compound	symmetry	method	hyperbolic window width [eV]	average interband ε₂ between 800 and 2500 nm
LaPt3AuB	P6/mmm	DFT (r2SCAN)	0.00	33
intermetallic ScAgAu3	Cm, monoclinic	DFT (r2SCAN)	0.00	21
intermetallic CaAl3	R-3m, rhombohedral	DFT (r2SCAN)	0.00	63
intermetallic CaAgIn	Pnma, orthorhombic	DFT (r2SCAN)	0.00	36
MgSn2	R-3m	DFT (r2SCAN)	0.00	19
intermetallic V2CoRh3	Cmmm, orthorhombic	DFT (r2SCAN)	0.00	56
ordered Mg2In0.5Ga0.5	P4/mmm, tetragonal	DFT (r2SCAN)	0.00	20
Na3Sr(O2)4	Fmmm, orthorhombic	DFT (r2SCAN)	0.18	2.1
intermetallic Ba2RhGa3	P63/mmc, hexagonal	DFT (r2SCAN)	0.00	28
intermetallic MgCu6Ga6	Immm, orthorhombic	DFT (r2SCAN)	0.00	67
intermetallic Zr4NiGa	I422, tetragonal	DFT (r2SCAN)	0.00	58
intermetallic Ca6IrAg5	Cmmm, orthorhombic	DFT (r2SCAN)	0.00	21